Crystal & Symmetry & Functional & Result & experimental value \\
\hline
RbSnH & P21/m & r2SCAN & non-SOC r2SCAN band gap 0.80 eV & - \\
C13H17NO4S & P21 & r2SCAN+rVV10 shifted to the HSE06 gap & direct absorption onset at α = 1 μm⁻¹ 5.29 eV; theoretical absorption onset relative to the band gap 0.01 eV; direct absorption onset at α = 10 μm⁻¹ 5.29 eV; 589 nm absorption coefficient due to k-conserving transitions 0.00 per μm; ideal PCE at 0.5 μm absorber thickness (direct transitions only) 0.0 % & - \\
CuC4N10H10Cl2 & P-1 & r2SCAN+rVV10 & depth of the opposite-spin VBM below the overall VBM 0.06 eV; energy separation between the spin-up and spin-down conduction band minima 1.98 eV & - \\
ordered Ba0.8Ca0.2F2 & I4/m & r2SCAN & average electron effective mass 0.56 m_0 & - \\
Li4CuTeO6 & C2 & r2SCAN & average electron effective mass 16.00 m_0 & - \\
Sr2SnS4 & Pnma & HSE06 & theoretical bandgap 3.5 eV & - \\
K3AgAu2Cl9 & P-3m1 & r2SCAN+rVV10 & DOS at the Fermi level 0.15 per eV per atom & - \\
Mg2RuIrSn4 & Amm2 & r2SCAN & bulk modulus B0 102 GPa & - \\
Bi4SnSe7 & P-3m1 & r2SCAN+rVV10 & stiffness coefficient c11 85.9 GPa; stiffness coefficient c12 24.6 GPa; stiffness coefficient c13 21.5 GPa; stiffness coefficient c33 39.3 GPa; stiffness coefficient c44 21.4 GPa; stiffness coefficient c14 10.8 GPa & - \\
Sc4Pt5In & P4/mmm & r2SCAN & volume-normalised absorption cross-section of a small spherical particle in water over 400–700 nm 28 μm²/μm³; volume-normalised absorption cross-section of a small spherical particle in water over 700–1350 nm 6.0 μm²/μm³ & - \\
LiRhSnO4 & Imma & r2SCAN & mean atoms-in-molecules (AIM) basin volume for Li 3.5 Å3; mean atoms-in-molecules (AIM) basin volume for Rh 12.0 Å3; mean atoms-in-molecules (AIM) basin volume for Sn 10.1 Å3; mean atoms-in-molecules (AIM) basin volume for O 14.1 Å3 & - \\
Fe11O12 & P-1 & r2SCAN+U & maximum spin moment within an atomic sphere 3.88 Bohr magnetons & - \\
HfF4 & P21/c & r2SCAN & spin-orbit-corrected cohesive energy E_coh 5.98 eV/atom & HfF4 (C2/c): cohesive energy 5.97 eV per atom (heats of formation) \\
BaV2O6 & C2/m & r2SCAN & b-axis electron effective mass 6.4 m_0; electron effective mass at 28° from the normal to the ab plane 26 m_0 & - \\
V4MoMn & P4/mmm & r2SCAN & R at λ = 450 nm 54 %; R at λ = 550 nm 60 %; R at λ = 633 nm 61 %; R at λ = 650 nm 60 % & - \\
YHfRh & C2/m & r2SCAN & mean atoms-in-molecules (AIM) basin volume for Y 17.2 Å3; mean atoms-in-molecules (AIM) basin volume for Hf 21.8 Å3; mean atoms-in-molecules (AIM) basin volume for Rh 28.1 Å3 & - \\